{"compound": "ordered Hf0.5Ti0.5Ni4", "space_group": "P4/m", "method": "r2SCAN+rVV10", "density of states within about 0.4 eV of the Fermi level [states/eV per atom]": 1.139, "energy of mixing from TiNi4 and HfNi4 in the I4/m structure [meV/atom]": 4.676}
{"compound": "AuCu2Zn", "space_group": "P4/mmm", "method": "LDA", "density of states within about 0.4 eV of the Fermi level [states/eV per atom]": 0.297}
{"compound": "Fe3Ni", "space_group": "Pm-3n", "method": "PBEsol", "density of states within about 0.4 eV of the Fermi level [states/eV per atom]": 1.071, "spin polarisation near the Fermi level [%]": -39.18, "largest spin moment on one atom [μB]": 2.489}
{"compound": "ZrPdIn5", "space_group": "P4/mmm", "system": "Ni_Pd defect, on 1 of 4 sublattice sites", "method": "r2SCAN", "density of states within about 0.4 eV of the Fermi level [states/eV per atom]": 0.454}
{"compound": "TaNb2W8", "space_group": "C2/m", "method": "r2SCAN+SOC", "density of states within about 0.4 eV of the Fermi level [states/eV per atom]": 0.407}
{"compound": "CrTi3TaC5", "space_group": "R3m", "method": "PBEsol", "density of states within about 0.4 eV of the Fermi level [states/eV per atom]": 0.404, "spin polarisation near the Fermi level [%]": 28.93, "largest spin moment on one atom [μB]": 1.203}
{"compound": "TaIr5", "space_group": "Cmmm", "system": "Ir_Ta⁰ defect, 36-site supercell", "method": "r2SCAN", "density of states within about 0.4 eV of the Fermi level [states/eV per atom]": 0.733}
{"compound": "KNi2Se2", "space_group": "I4/mmm", "method": "HSE06", "remark": "doubtful: it relaxed to a cell whose proportions differ from the given one's by over 8%", "density of states within about 0.4 eV of the Fermi level [states/eV per atom]": 0.594}